{"formula": "rhombohedral LiNbCl6", "sg": "R3", "xc": "HSE06 hybrid DFT", "calculated minimum vertical gap between the valence and conduction bands [eV]": 3.34}
{"formula": "Te2IBr", "sg": "C2/m", "xc": "HSE06 hybrid DFT", "calculated E_g [eV]": 1.47}
{"formula": "orthorhombic GdTe2O5Cl", "sg": "Cmcm", "xc": "r2SCAN+rVV10", "highest magnetic moment on any atom [Bohr magnetons]": 6.91, "magnetization [T]": 0.49, "E(lowest non-FM order) − E(FM) [meV per magnetic atom]": 0.0}
{"formula": "tetragonal YPt4Si2", "sg": "P4_2/mnm", "xc": "DFT (PBE)", "formation energy from the elements [eV atom⁻¹]": -0.95}